First-principles data

CoTe₃ in No. 58 was studied in r2SCAN+rVV10, where its bulk modulus K equals 63 GPa.

Within r2SCAN+rVV10, ZnSnO₂ in No. 58 is found to have a bulk modulus K of 42 GPa.